DFT results

Within r2SCAN, a random alloy of BAs0.969N0.031 (F-43m) is found to have a formation energy per atom of -0.09 eV atom⁻¹.
UCuCsTe₃ (Cmcm) was studied in r2SCAN+rVV10, where its formation energy per atom equals -0.97 eV atom⁻¹.
Within r2SCAN+rVV10, the random-alloy phase of Zn₀.₁₁₁Mg₀.₈₈₉Te (F4̄3m) is found to have a formation energy per atom of -0.97 eV atom⁻¹.
Ta₄C₃N (Pm3̄m) was studied in r2SCAN, where its formation energy per atom equals -0.77 eV atom⁻¹.